Calculated properties

compound, symmetry, functional, remark, E_f [eV per atom]
tetragonal SnSi11, "P-4m2, no. 115", TPSS, doubtful: it includes the strain energy of another functional's geometry, 0.06
Ti2WNi, Fm-3m, MS-B86bl, -, -0.18
tetragonal YRu2GeSi, "I4mm, no. 107", r²SCAN, -, -0.85
orthorhombic CaRu2C2, "Fddd, no. 70", optB88-vdW, -, -0.19
orthorhombic Zr2Zn2Sn, "Cmmm, no. 65", PBEsol, -, -0.44
tetragonal Ca2AlNbO6, "I4/m, no. 87", HSE06, -, -3.09
Gd3GaO6, R3, r²SCAN, -, -3.20
tetragonal MgAg2SnS4, "P-42m, no. 111", PBEsol, -, -0.53
BaMgYWO6, Cm, SCAN, doubtful: it includes the strain energy of another functional's geometry, -2.90
monoclinic ordered Na0.4K0.6Br, "C2/m, no. 12", GAM, -, -1.68
tetragonal CsKNa2S2, "P4mm, no. 99", r²SCAN, -, -1.28
cubic ZrCoCuZn, "F-43m, no. 216", HSE06, -, -0.31
orthorhombic ZrVCu, "Imma, no. 74", LDA, doubtful: it includes the strain energy of another functional's geometry, 0.02
orthorhombic TaTi3CN, "Imm2, no. 44", OFR2, doubtful: it includes the strain energy of another functional's geometry, -1.02
Au2Ga2Se3Te, C2, PBEsol, -, -0.26
tetragonal AlB3N4, "P-4m2, no. 115", PBEsol, -, -1.14